TaOBr⁺ → O⁺ + TaBr in the gas phase by ωB97M-V//ωB97X-D3(BJ) (remark: not checked against measurements; a ground state's spin is unsure) => dissociation energy at 0 K 13.65 eV
InCl2(NSi2H6)⁺ → Cl⁺ + InCl(NSi2H6) in the gas phase by ωB97M-V//ωB97X-D3(BJ) (remark: not checked against measurements; the ion is at best metastable) => dissociation energy at 0 K 7.65 eV
gas-phase dissociation SeCl(NHMe)⁻ (in loosely held pieces) → SeCl + NHMe⁻ by ωB97M-V//ωB97X-D3(BJ) (remark: not checked against measurements) => dissociation energy at 0 K 3.91 eV
gas-phase fragmentation of the CF2BrI⁻ anion to CF2Br⁻ and atomic iodine by ωB97M-V//ωB97X-D3(BJ) (remark: not checked against measurements) => dissociation energy at 0 K 1.19 eV
rearranged ZrH3Cl⁺ → ZrH3⁺ + Cl (gas phase) by ωB97M-V//ωB97X-D3(BJ) (remark: not checked against measurements) => dissociation energy at 0 K 4.39 eV
gas-phase dissociation InH3(py)⁻ → InH2(py)⁻ (as loosely held pieces) + H, py: pyridine by ωB97M-V//ωB97X-D3(BJ) (remark: not checked against measurements) => dissociation energy at 0 K 2.71 eV
gas-phase fragmentation of the SeOF2⁻ anion to SeOF⁻ and atomic fluorine by ωB97M-V//ωB97X-D3(BJ) (remark: not checked against measurements) => dissociation energy at 0 K 3.92 eV
the gas-phase dissociation TaCl⁺ → Ta⁺ + Cl by ωB97M-V//ωB97X-D3(BJ) (remark: not checked against measurements; includes a large, rough spin-orbit shift; an atom's spin-orbit lowering may be too small) => dissociation energy at 0 K 4.38 eV